{"formula": "Fe16IrAu", "sg": "C2/m", "xc": "DFT (PBEsol)", "average nearest-neighbor distance around Ir (CN = 14) [Å]": 2.675, "average nearest-neighbor distance around Au (CN = 14) [Å]": 2.690}